{"compound": "sapphire (aluminum(III) oxide)", "system": "Au on the Al site, charge -1, spin 1/2, about C1 symmetry, nucleus: O with 3 Al at 1.80 to 1.94 Å and 1 Au at 2.05 Å, 2.05 Å from the atom with the most spin", "method": "DD-PBE0 on HSE06 geometries", "remark": "the sign means little, as η is near 1", "¹⁷O CQ [MHz]": 2.73}
{"compound": "monoclinic hafnium(IV) oxide", "space_group": "P21/c, monoclinic", "system": "Pd on the Hf site, charge -1, spin 1/2, about C1 symmetry, nucleus: O with 2 Hf at 1.99 to 2.06 Å and 1 Pd at 2.22 Å, 2.22 Å from the atom with the most spin", "method": "r2SCAN on HSE06 geometries", "¹⁷O CQ [MHz]": -2.94, "integrated spin magnetization in the atom's Voronoi volume [electrons]": 0.135}
{"compound": "monoclinic zirconium(IV) oxide", "system": "vanadium on the Zr site, charge -1, spin 1, about C1 symmetry, nucleus: O with 3 Zr at 2.13 to 2.26 Å and 1 V at 2.19 Å, 2.19 Å from the atom with the most spin", "method": "r2SCAN on HSE06 geometries", "¹⁷O CQ [MHz]": -0.98, "integrated spin magnetization in the atom's Voronoi volume [electrons]": 0.014}